Calculated properties

a-InGaZnO4 obtained at a quenching rate of 3 K ps⁻¹, O atom (bonded to 1 In and 2 Ga; 2.30 Å from the defect) at interstitial H (charge -1; as H on metal; nearest metals Ga at 1.7 Å, Zn at 1.9 Å, Ga at 2.4 Å, Ga at 2.6 Å and Ga at 3.2 Å) | HSE06 on r2SCAN geometries (remark: such values missed their lab check; a learned potential made the glass; usually not the lowest form at this charge) | quadrupole coupling C_Q of ¹⁷O: 4.63 MHz